{"formula": "non-crystalline Ga2O3", "case": "Ga atom (neighbours O at 1.76, 1.85 and 1.90 Å; H at 1.56 Å; nearest metal Ga at 3.09 Å; 1.56 Å from the defect) at an O vacancy holding one H (charge +1; as H on metal; the missing O was bonded to 4 Ga; nearest metals Ga at 1.8 Å, Ga at 2.1 Å, Ga at 2.2 Å, Ga at 2.3 Å and Ga at 3.4 Å)", "xc": "r²SCAN ΔSCF", "remark": "not checked against measurements; a learned potential made the glass; without the cell's charged background, about 0.2 eV higher per unit of positive charge", "Ga 2p binding energy relative to the average for gallium in the defect-free film [eV]": 0.02}